Calculated properties

Calculations on CsAlTiO4 (Imm2) with DFT (r2SCAN) yield a 2p-projected electron count per O site in the occupied bands of 5.1 and a barycentre of the filled part of the O 2p band referenced to the valence band edge Ev of -1.93 eV.
With r2SCAN+U, we obtain for corkite (PbFe3(PO4)(SO4)(OH)6) a 2p-projected electron count per O site in the occupied bands of 5.0 and a barycentre of the filled part of the O 2p band referenced to the valence band edge Ev of -3.15 eV.
Calculations on Ga2 Ge1 La2 (Cmcm) with DFT (r2SCAN) yield a 4p-projected electron count per Ga site in the occupied bands of 2.1, a Ga 4p-band center vs. EF (occupied states) of -2.45 eV, a 4s-projected electron count per Ge site in the occupied bands of 1.3, a Ge 4s-band center vs. EF (occupied states) of -8.38 eV, a 4p-projected electron count per Ge site in the occupied bands of 2.9 and a Ge 4p-band center vs. EF (occupied states) of -2.22 eV.
With r2SCAN+rVV10, we obtain for Cl6 In1 K1 Pa1 (P-31c) a 5f-projected electron count per Pa site in the occupied bands of 1.8, a barycentre of the filled part of the Pa 5f band referenced to the valence band edge Ev of -1.57 eV, a 3p-projected electron count per Cl site in the occupied bands of 5.4 and a barycentre of the filled part of the Cl 3p band referenced to the valence band edge Ev of -4.10 eV.
Calculations on GdRh5 (P6/mmm) with DFT (r2SCAN) yield a 5d-projected electron count per Gd site in the occupied bands of 1.9, a Gd 5d-band center vs. EF (occupied states) of -2.49 eV, a 4f-projected electron count per Gd site in the occupied bands of 7.1, a Gd 4f-band center vs. EF (occupied states) of -4.82 eV, a 4d-projected electron count per Rh site in the occupied bands of 8.2 and a Rh 4d-band center vs. EF (occupied states) of -2.58 eV.
Calculations on Al1 La3 Mg1 (Cmcm) with DFT (r2SCAN) yield a 5d-projected electron count per La site in the occupied bands of 2.4, a La 5d-band center vs. EF (occupied states) of -1.23 eV, a 4f-projected electron count per La site in the occupied bands of 0.1, a La 4f-band center vs. EF (occupied states) of -0.74 eV, a 3p-projected electron count per Al site in the occupied bands of 2.2 and an Al 3p-band center vs. EF (occupied states) of -1.36 eV.
Calculations on K3CeTa2O9 (P-3m1) with DFT (r2SCAN) yield a 3p-projected electron count per K site in the occupied bands of 6.0, a K 3p-band center vs. EF (occupied states) of -11.41 eV, a 5d-projected electron count per Ce site in the occupied bands of 1.5, a Ce 5d-band center vs. EF (occupied states) of -2.64 eV, a 4f-projected electron count per Ce site in the occupied bands of 0.9 and a Ce 4f-band center vs. EF (occupied states) of -1.36 eV.
With DFT (r2SCAN), we obtain for Au1 Ge1 Sr1 Zn2 (I4mm) a 4p-projected electron count per Ge site in the occupied bands of 4.0 and a Ge 4p-band center vs. EF (occupied states) of -2.64 eV.